Calculated properties

Q: What does BLYP give for triclinic ordered Mg0.8Zn0.2S0.2Se0.8 (P1, #1) ([001] axis strained uniaxially by -1%)?
A: The hole eff. mass (directional harmonic avg.) is 0.598 m_e.

Q: What does r2SCAN-L give for CaB2O4 (Cccm) (remark: doubtful)?
A: The hole eff. mass (directional harmonic avg.) is 1.438 m_e.

Q: What does MS1 give for tetragonal Nb2TaCa4LiO12 (I4/mmm, #139) (remark: doubtful)?
A: The hole eff. mass (directional harmonic avg.) is 1.315 m_e.

Q: What does SCAN give for tetragonal Li2GeCl4 (I4/mmm, #139) (fixed Li2GeBr4 cell)?
A: The hole eff. mass (directional harmonic avg.) is 0.294 m_e.

Task: estimate the DFT (PBEsol) result for Cu2ZnSiS4 (Pc).
Answer: hole eff. mass (directional harmonic avg.) 0.665 m_e

Q: What does PBEsol+SOC give for hexagonal VNbLi2Te4 (P-6m2, #187) (remark: doubtful: the gap is so narrow that the bands may be inverted)?
A: The hole eff. mass (directional harmonic avg.) is 1.232 m_e.

Q: What does WC give for hexagonal AgCuBi2O4 (P-6m2, #187) (fixed Y2CuAgO4 cell) (remark: doubtful: the gap is so narrow that the bands may be inverted)?
A: The hole eff. mass (directional harmonic avg.) is 1.283 m_e.

Q: What does r2SCAN meta-GGA give for rhombohedral ordered PbS0.5Se0.25Te0.25 (R3m, #160) (ordered, space group R3m, 10% unlike pairs)?
A: The hole eff. mass (directional harmonic avg.) is 0.230 m_e and the energy per atom referenced to the R-3m-ordered phase with 40% unlike pairs is 0.802 meV atom⁻¹.